Sm2Pd2In (P4/mbm) by DFT (r2SCAN) → unscreened plasma energy of free electrons 3.80 eV, least unscreened plasma energy over polarisations 3.61 eV, lowest plasmon 10.76 eV, plasmonic quality −ε1/ε2 at 633 nm 0.06, sunlight absorbed by an opaque piece 42 %, daylight through a 10 nm film 32 %
tetragonal La₅MgAg₄ (#123) by DFT (r2SCAN) → states at the Fermi level per eV per atom of its element (La 5d) 1.19, states at the Fermi level per eV per atom of its element (La 4f) 0.11, states at the Fermi level per eV per atom of its element (Ag 4d) 0.072
SrRh2Sb2 (C2/m) by DFT (r2SCAN) → states at the Fermi level 0.37 per eV per atom
hexagonal MoTeSe (#186) by r²SCAN+rVV10 → shear modulus 32.9 GPa, Young's modulus 79.6 GPa, Poisson ratio 0.21, density 7.29 g/cm³, hydrostatic bulk modulus 37.7 GPa, universal anisotropy index 2.5
orthorhombic BaAlH₅ (#33) by DFT (r2SCAN) → shear modulus 25.3 GPa, Young's modulus 62.5 GPa, Poisson ratio 0.24, density 3.43 g/cm³, hydrostatic bulk modulus 39.6 GPa, universal anisotropy index 0.29
YRhP (P213) by DFT (r2SCAN) → energy of formation -1.39 eV per atom
CaCoP2O7 (P-1) by r²SCAN+U → gap slope with pressure -7.2 meV/GPa, computed gap slope with log volume 0.52 eV, computed least direct gap slope with log volume 0.42 eV, log moment slope with log volume 0.00, hydrostatic bulk modulus 72.2 GPa
triclinic C₁₀H₈N₂O₄S (#2) by r²SCAN+rVV10 → electron density of states mass 9.5 m_e, effective density of conduction states at 300 K 7.4e+20 per cm³, distance to the next conduction band 0.00 eV, hole mass 45 m_e, hole density of states mass 22 m_e, effective density of valence states at 300 K 2.6e+21 per cm³
L12 Mn₃Ge (#221) by DFT (r2SCAN) → colour CIELAB (L*) 79, colour CIELAB (a*) -4, colour CIELAB (b*) 4, colour CIELAB (C*) 6
EuCuCmTe3 (Cmcm) by r²SCAN+rVV10 → mean Bader basin volume (Eu) 22.1 Å³, mean Bader basin volume (Cu) 16.1 Å³, mean Bader basin volume (Cm) 21.1 Å³, mean Bader basin volume (Te) 38.9 Å³
La3Pd2CuIn3 (P-62m) by DFT (r2SCAN) → states at the Fermi level 0.62 per eV per atom
triclinic NiS₂F₂ (#2) by hybrid DFT (HSE06) → computed band gap 0.00 eV